Simulation summary

Crystal  Symmetry  Functional  Incompressibility [GPa]
Pt4Si  #129  MACE-MPA-0 (machine-learned potential)  218
V4Ni3  P6/mmm  DFT-PBEsol  228
Co6PtNi  #25  EAM (force field)  195
HfTiAsP  P63mc  PET-MAD-S 1.6 (machine-learned potential)  127